At the DFT-r2SCAN level, an O atom (bonded to 3 In; 2.65 Å from the defect) at interstitial H (charge -1; as a hydroxyl; nearest metals In at 2.6 Å, In at 2.8 Å, In at 2.8 Å, In at 2.8 Å and In at 3.2 Å) in amorphous In-Zn oxide (In:Zn = 2:1) (remark: not checked against measurements; a learned potential made the glass; it may ionize in a larger cell; metals trap two of the electrons, and in HSE06 such forms are almost never as stable as charge +1; includes a lasting rearrangement of the glass; without the cell's charged background, about 0.2 eV higher per unit of positive charge; with the core hole its sign may differ) shows an initial-state O 1s core-level shift (CLS) from the mean O binding energy in the defect-free film of -0.24 eV and an initial-state O 1s core-level binding energy shift relative to the same atom in the defect-free structure of -0.37 eV. At the DFT-r2SCAN level, an O atom (bonded to 2 Ga and 1 Zn; 3.96 Å from the defect) at interstitial H (charge +1; as a hydroxyl; nearest metals Ga at 2.5 Å, Ga at 2.6 Å, Ga at 2.7 Å, Zn at 2.9 Å and Ga at 2.9 Å) in amorphous Ga-Zn oxide (Ga:Zn = 2:1) (remark: not checked against measurements; a learned potential made the glass; includes a lasting rearrangement of the glass; without the cell's charged background, about 0.2 eV higher per unit of positive charge; with the core hole its sign may differ) shows an initial-state O 1s core-level shift (CLS) from the mean O binding energy in the defect-free film of 0.12 eV and an initial-state O 1s core-level binding energy shift relative to the same atom in the defect-free structure of 0.30 eV. At the DFT-r2SCAN level, an O atom (bonded to 2 In and 2 Zn; 3.37 Å from the defect) at interstitial H (charge +1; as a hydroxyl; nearest metals Zn at 2.4 Å, Zn at 2.5 Å, Zn at 2.5 Å, In at 2.6 Å and In at 2.7 Å) in a-InGaZnO (In:Ga:Zn = 5:1:3) (remark: not checked against measurements; a learned potential made the glass; the structure isn't a minimum in HSE06; includes a lasting rearrangement of the glass; without the cell's charged background, about 0.2 eV higher per unit of positive charge; with the core hole its sign may differ) shows an initial-state O 1s core-level shift (CLS) from the mean O binding energy in the defect-free film of 0.16 eV and an initial-state O 1s core-level binding energy shift relative to the same atom in the defect-free structure of 0.08 eV. At the DFT-r2SCAN level, an O atom (of a hydroxyl; neighbours Ga at 2.01 Å (which has 5 O), In at 2.18 Å (6 O), In at 2.38 Å (6 O); H at 0.972 Å; 0.97 Å from the defect) at interstitial H (charge +1; as a hydroxyl; nearest metals Ga at 2.5 Å, In at 2.6 Å, In at 2.8 Å, In at 2.8 Å and In at 3.1 Å) in amorphous In-Ga-Zn oxide (In:Ga:Zn = 2:3:1) (remark: not checked against measurements; a learned potential made the glass; without the cell's charged background, about 0.2 eV higher per unit of positive charge; with the core hole its sign may differ) shows an initial-state O 1s core-level shift (CLS) from the mean O binding energy in the defect-free film of 0.81 eV and an initial-state O 1s core-level binding energy shift relative to the same atom in the defect-free structure of 1.63 eV. At the DFT-r2SCAN level, an O atom (neighbours Ga at 1.86 Å (which has 4 O), In at 2.07 Å (5 O), In at 2.08 Å (6 O); 2.48 Å from the defect) at interstitial H (charge -1; as H on metal; nearest metals In at 1.7 Å, Ga at 2.6 Å, In at 2.7 Å, Ga at 2.8 Å and Zn at 2.8 Å) in a-InGaZnO (In:Ga:Zn = 1:4:1) (remark: not checked against measurements; a learned potential made the glass; usually not the lowest form at this charge; without the cell's charged background, about 0.2 eV higher per unit of positive charge; with the core hole its sign may differ) shows an initial-state O 1s core-level shift (CLS) from the mean O binding energy in the defect-free film of -0.18 eV and an initial-state O 1s core-level binding energy shift relative to the same atom in the defect-free structure of -0.93 eV. According to DFT-r2SCAN, an O atom (bonded to 3 Ga; 3.56 Å from the defect) at interstitial H (charge +1; as a hydroxyl; nearest metals Ga at 2.5 Å, Ga at 2.5 Å, Ga at 2.7 Å, Ga at 2.9 Å and Ga at 3.1 Å) in Ga2O3 (amorphous) (remark: not checked against measurements; a learned potential made the glass; without the cell's charged background, about 0.2 eV higher per unit of positive charge; with the core hole its sign may differ) has an initial-state O 1s core-level shift (CLS) from the mean O binding energy in the defect-free film of 0.82 eV and an initial-state O 1s core-level binding energy shift relative to the same atom in the defect-free structure of 0.40 eV. According to DFT-r2SCAN, an O atom (neighbours Ga at 1.83 Å (which has 4 O), Ga at 1.87 Å (5 O), Ga at 1.93 Å (5 O); 2.48 Å from the defect) at an O vacancy holding two H (charge 0; as two H on metals; the missing O was bonded to 3 Ga; nearest metals Ga at 1.9 Å, Ga at 2.1 Å, Ga at 2.6 Å, Ga at 3.0 Å and Ga at 3.4 Å) in amorphous Ga-Zn oxide (Ga:Zn = 5:1) (remark: not checked against measurements; a learned potential made the glass; with the core hole its sign may differ) has an initial-state O 1s core-level shift (CLS) from the mean O binding energy in the defect-free film of -0.10 eV and an initial-state O 1s core-level binding energy shift relative to the same atom in the defect-free structure of 0.35 eV. At the DFT-r2SCAN level, an O atom (bonded to 2 In and 2 Zn; to 3 In and 2 Zn without the defect; 3.51 Å from the defect) at an O vacancy (charge +2; the missing O was bonded to 2 In and 2 Zn; nearest metals In at 2.4 Å, In at 2.4 Å, Zn at 2.5 Å, Zn at 2.5 Å and Zn at 2.8 Å) in a-InZnO (In:Zn = 1:2) (remark: not checked against measurements; a learned potential made the glass; includes a lasting rearrangement of the glass; without the cell's charged background, about 0.2 eV higher per unit of positive charge; with the core hole its sign may differ) shows an initial-state O 1s core-level shift (CLS) from the mean O binding energy in the defect-free film of -0.35 eV and an initial-state O 1s core-level binding energy shift relative to the same atom in the defect-free structure of -0.38 eV.